Calculated properties

K2Mg(SeO3)2 (R-3m)
functional: r2SCAN
net moment: 0.00 μB/atom

BAs grown at 900 °C (anion share 0.4) with Be at a doping level of 10^18.78 cm⁻³
functional: our DFT code (r2SCAN)
remark: an upper limit
log10 of the compensating charge per cm³: 12

Ge on −1% strained SiGe
functional: PBEsol
size of the barrier's strain: 3.10 %

ThAlSi2 (P-3m1)
functional: r2SCAN
computed band gap: 0.00 eV

Cs3(HF2)2I (#38), treated as non-magnetic
functional: r2SCAN+rVV10
energy of formation: -2.30 eV/atom

BaRh2Si2(001) slab (#139), alternative termination
functional: PBE
surface energy: 0.88 J/m2

LaAlF6 (C2/m)
functional: HSE06
computed band gap: 8.47 eV

LiMg2AlSe4 (#7)
functional: r2SCAN
volume: 24.7 Å³/atom

Ga2Zr2TeSe (P4mm)
functional: r2SCAN+rVV10
computed band gap: 0.00 eV

ordered BeTe0.25Se0.75 (#156)
functional: vdW-DF-cx
net moment: 0.00 μB/atom

Rb2Zn3S4 (#72)
functional: r2SCAN
volume: 24.0 Å³/atom

SbTe3 (#166)
functional: r2SCAN+rVV10
net moment: 0.00 μB/atom

cubic AlN, doped with 10^16.2 cm⁻³ Mg, grown at 1200 °C with anion share 1
functional: VASP (PBEsol with hybrid band edges)
acceptor level: 0.444 eV

MgAl2S4 (#160)
functional: r2SCAN
density: 2.61 g/cm³
energy above competing phases: 48 meV/atom
cohesive energy: 4.31 eV/atom

PaAlSi2(0001) slab (#164)
functional: r2SCAN
barrier to splitting gaseous H2 in r2SCAN: 0.83 eV
transition-state energy for splitting H2 in r2SCAN: 0.83 eV
energy of H2's fragments side by side in r2SCAN: -0.66 eV

annealed (1155 °C/0.0015 s) Si stack of 20 nm at 4×10²⁰ P/cm³ over 1×10¹⁸ B/cm³
functional: VASP (LDA)
drive-in: 2.49 nm
sheet resistance: 257 Ω/sq
slope at the junction: 0.432 nm/decade
active dopant at the surface: 30.9 10¹⁹ cm⁻³

Cu2ZnHfTe4 (#111)
functional: r2SCAN+rVV10
volume: 27.3 Å³/atom

ZrFe2Ge2 (#139)
functional: r2SCAN
volume: 15.4 Å³/atom

sodium-doped SnO (10^19.56 cm⁻³) codoped with lead (10^19.4 cm⁻³) and grown at T = 300 °C with anion share 1
functional: VASP (PBEsol with hybrid band edges)
remark: in holes, at the solubility limit
log10 of the doping limit per cm³: 17.48

GaSb, doped with 10^20.02 cm⁻³ Zn, grown at 700 °C with anion share 0.95 and 10^−1 bar of hydrogen, annealed at 400 °C
functional: VASP (PBEsol with hybrid band edges)
remark: in holes, at the solubility limit
log10 of the doping limit per cm³: 20.47

C: diamond with 1 B and 1 S added, and 4 C removed, structure 3f6c4f
functional: our DFT code (PBEsol)
energy from the start: 0.24 eV

AcGaGe(11-22) slab (#187)
functional: r2SCAN
surface energy: 0.77 J/m2

NdMgNiSb2 (Pmm2), (001) surface
functional: learned potential, on a structure that it relaxed and DFT didn't
adsorption energy of H by a learned potential, which relaxed the structure: 0.29 eV
adsorption energy of CH3 by a learned potential, which relaxed the structure: 0.89 eV
adsorption energy of H less that of CH3 by a learned potential, which relaxed the structure: -0.59 eV

AcSnI (C2/m)
functional: r2SCAN+rVV10
energy of formation: -1.17 eV/atom

PtBe (#63)
functional: PBE
energy of formation: -0.67 eV/atom

threefold vacancy beside Sc in HfO2 at Δμ(O) = −3 eV
functional: VASP (HSE06 single points, Freysoldt)
depth of the first electron: 1.75 eV
relaxation energy of the first electron: 1.19 eV
correlation energy U: 0.645 eV
binding energy: 0.917 eV

TlAlO2 (R32)
functional: an optimally tuned hybrid (PBE-based)
tuned share of exact exchange at short range: 27.6 %
spread of the Wannier function that it's tuned on: 1.25 Å²

Ca2FeO3I (P4/nmm)
functional: r2SCAN+U+rVV10
net moment: 0.00 μB/atom

40 um 4H-GaN (dopant conc. 2E+15 cm-3)
functional: PBE bands corrected to HSE06 with PBE electron-phonon scattering, in energy-diffusion and device equations
breakdown voltage: 4680 V

B2 YIr(211) slab
functional: PBE
surface energy: 1.51 J/m2

Sr3MgV2O9 (#164), compare: mixture
functional: LDA
volume in LDA: 11.07 Å³ per atom
formation energy in LDA: -3.122 eV per atom

LiNi2Sn (Fm-3m), (110) surface, no spin
functional: r2SCAN+rVV10
work function: 4.24 eV